First-principles data

[PBE] Cu2CaO2 (No. 141), [110]–[001] shear strain: +2.25% (remark: doubtful: the cell may not be fully relaxed): minimum first-shell distance around Ca = 2.274 Å, longest Ca–X distance (X = first-shell neighbor) = 2.274 Å